Calculated properties

TASK predicts that an O vacancy near the interface of amorphous Al2O3 on amorphous In3GaZn2O8 (2.1 Å into the amorphous Al2O3 from interface 2, at a site bonded to 2 Al) (remark: one site in one model; shallow levels aren't counted; a lower structure may be missing) has a charge state stable throughout the band gap of amorphous In3GaZn2O8 of 2 e.

DFT-r2SCAN predicts that H interstitial near the amorphous HfO2/amorphous In3GaZn2O8 interface (distance to interface 1 = 3.0 Å, in a-In3GaZn2O8, CN(O) = 1 at q = +1, CN(O) = 2 at q = -1) (remark: one site in one model; shallow levels aren't counted) has a charge state stable throughout the band gap of amorphous In3GaZn2O8 of 1 e.